## Pca2₁ HfO2 with 6.25% La on cation sites, compensated by vacancies on 1.56% of O sites, (001)-oriented film at -2% biaxial strain, single Hf30La2O63 special quasirandom structure
r2SCAN+rVV10 results
remark: not checked against measurements
mean static dielectric constant at fixed strain: 20.9
κ along the surface normal of the film (static, fixed strain): 23.2
tr(ε∞)/3: 4.73
static k value along the long a-axis at fixed strain: 18.4
clamped static relative permittivity along b: 21.2
ε33^S (static, polar axis c): 23.2

## short-circuited LaNiO3/BaTiO3/LaNiO3 (001) capacitor with a tetragonal P4mm film and LaO-terminated electrodes, 17 cation planes thick, ending in TiO2, cubic perovskite LaNiO3 strained to fit the film, abrupt single-domain model, planes counted from the interface that the polarization points away from
r2SCAN+rVV10 results
remark: not checked against measurements
layer-projected DOS at the Fermi energy, cation layer 7: 0.0046 per eV per cation
layer-projected DOS at the Fermi energy, cation layer 8: 0.00015 per eV per cation
layer-projected DOS at the Fermi energy, cation layer 9: 0.020 per eV per cation
layer-projected DOS at the Fermi energy, cation layer 10: 0.00057 per eV per cation
layer-projected DOS at the Fermi energy, cation layer 11: 0.071 per eV per cation
layer-projected DOS at the Fermi energy, cation layer 12: 0.0017 per eV per cation

## pristine C54-TiSi2(001), Mo(C6H6)2 adsorbed, slab cell with a surface area of 1.57 nm²
transition-state theory on rev-vdW-DF2//r2SCAN+rVV10 results
remark: not checked against measurements; a lower, reacted state exists; a structure isn't fully relaxed; the slab has a lower form
Arrhenius desorption activation energy of the intact molecule at 250 °C: 0.77 eV
log10 of the molecular desorption rate constant in s⁻¹ at 150 °C: 6.9
log10 of the molecular desorption rate constant in s⁻¹ at 250 °C: 8.7
log10 of the molecular desorption rate constant in s⁻¹ at 350 °C: 9.8
log10 of the molecular desorption rate constant in s⁻¹ at 450 °C: 10.7

## reaction 2 Mo(s) + B2H6(g) → 2 MoB(s) + 3 H2(g)
r2SCAN+rVV10//rev-vdW-DF2 results
remark: not checked against measurements
reaction energy from total electronic energies: -2.09 eV
Gibbs free energy change at 200 °C for gaseous reactants and products each at 1 bar: -3.41 eV
Gibbs free energy change at 300 °C for gaseous reactants and products each at 1 bar: -3.61 eV
Gibbs free energy change at 400 °C for gaseous reactants and products each at 1 bar: -3.82 eV